Calculated properties

hexagonal cadmium telluride, (10-10)-oriented surface, 7.9 Å film by DFT-LDA -> CBM depth below vacuum 4.12 eV [measured: CdTe (cubic, F-43m): electron affinity = 4.28 eV]
SnInSb (P3m1), (11-20)-oriented surface, 4.3 Å film by HISS+SOC (remark: doubtful) -> CBM depth below vacuum 4.15 eV
Ba2TiSnO6 (Fm-3m), F substituting for O, 1 in 24 by r2SCAN meta-GGA -> theoretical largest spacing between adjacent energy levels near the Fermi level 3.239 eV, theoretical energy separation between the highest filled and lowest empty states 0.000 eV
Au4HfSc (C2/m), (010)-oriented surface, 3.5 Å film by HSE06 hybrid DFT (remark: doubtful: it includes the strain energy of another functional's geometry) -> surface energy σ 1.66 J m-2